{"formula": "Nb3Be3Ga2", "sg": "Cmcm", "xc": "r2SCAN", "interband ε2 at 0.5 eV": 54, "interband ε2 at 0.75 eV": 40, "interband ε2 at 1 eV": 37, "interband ε2 at 1.25 eV": 30, "interband ε2 at 1.5 eV": 25, "interband ε2 at 2 eV": 19}